Simulation summary

At the PET-MAD-S 1.6 (machine-learned potential) level, the (010) surface of SrHfRu4Si4 (C2/m) (6.2 Å film) shows a γ<sub>surf</sub> of 2.2 J/m^2.
According to revPBE, a Pb_In center in ordered In0.5Al0.25Ga0.25As0.75Sb0.25 (Pmm2, No. 25) (sublattice concentration 1/8) (remark: doubtful: it includes the strain energy of another functional's geometry) has a substitutional energy of 1.1 eV.